Calculated properties

According to GGA-PBEsol, a 2D slab of InGa$_2$Sb$_3$Te$_9$ (remark: doubtful: the cell and its end members may not have kept one structure) has an energy of mixing from InSbTe3 and GaSbTe3 as such sheets of 1.222 meV/atom.